First-principles data

formula  space group  case  theory  remark  result
beta-Ga2O3  C2/m  N on O's site next to S on O's site, charge +1, on the O site with 3 Ga at 1.84 to 1.94 Å, atom: Ga with 5 O at 1.88 to 2.19 Å and 1 S at 2.31 Å, 2.3 Å from the defect  HSE06 ΔSCF on r2SCAN geometries  such values missed their lab check, which had only other elements  Ga 2p XPS chemical shift vs. the equivalent site in the defect-free crystal 0.54 eV; Ga 2p core-level binding energy shift relative to the average over Ga sites in the perfect crystal 0.50 eV
amorphous In-Ga oxide (In:Ga = 1:5)  -  Ga atom (neighbours O at 1.82, 1.84, 1.85 and 1.87 Å; nearest metal In at 3.11 Å; 2.11 Å from the defect) at an O vacancy (charge +2; the missing O was bonded to 4 Ga; nearest metals Ga at 2.1 Å, Ga at 2.3 Å, Ga at 2.4 Å, Ga at 2.7 Å and Ga at 3.1 Å)  LAK ΔSCF on r2SCAN geometries  not checked against measurements; a learned potential made the glass; includes a lasting rearrangement of the glass; without the cell's charged background, about 0.2 eV higher per unit of positive charge  core-electron binding energy shift ΔCEBE of Ga 2p from the Ga mean in the defect-free film 0.59 eV
a-InGaZnO (In:Ga:Zn = 3:2:1)  -  Ga atom (with a share of the trapped electrons; neighbours O at 1.88, 1.90 and 1.91 Å; nearest metal In at 2.68 Å; 1.76 Å from the defect) at an O vacancy (charge 0; the missing O was bonded to 1 In, 2 Ga and 1 Zn; nearest metals Ga at 1.8 Å, In at 1.8 Å, Zn at 2.5 Å, Ga at 2.5 Å and Ga at 3.5 Å)  HSE06 ΔSCF on r2SCAN geometries  not checked against measurements; a learned potential made the glass  core-electron binding energy shift ΔCEBE of Ga 2p from the Ga mean in the defect-free film -0.18 eV
a-InGaZnO (In:Ga:Zn = 3:1:1)  -  Ga atom (neighbours O at 1.81, 1.83, 1.89 and 1.91 Å; nearest metal Ga at 2.63 Å; 2.86 Å from the defect) at an O vacancy (charge +2; the missing O was bonded to 2 In, 1 Ga and 1 Zn; nearest metals Zn at 2.3 Å, In at 2.5 Å, In at 2.7 Å, Ga at 2.9 Å and In at 3.1 Å)  r2SCAN ΔSCF  not checked against measurements; a learned potential made the glass; without the cell's charged background, about 0.2 eV higher per unit of positive charge  core-electron binding energy shift ΔCEBE of Ga 2p from the Ga mean in the defect-free film 0.21 eV
a-InGaZnO (In:Ga:Zn = 2:3:1)  -  Ga atom (with a share of the trapped electrons; neighbours O at 1.83, 1.90 and 1.90 Å; nearest metal In at 2.59 Å; 2.18 Å from the defect) at an O vacancy (charge 0; the missing O was bonded to 2 In, 1 Ga and 1 Zn; nearest metals In at 1.9 Å, Ga at 2.2 Å, Zn at 2.4 Å, In at 2.8 Å and Ga at 3.5 Å)  HSE06 ΔSCF on r2SCAN geometries  not checked against measurements; a learned potential made the glass  core-electron binding energy shift ΔCEBE of Ga 2p from the Ga mean in the defect-free film -1.08 eV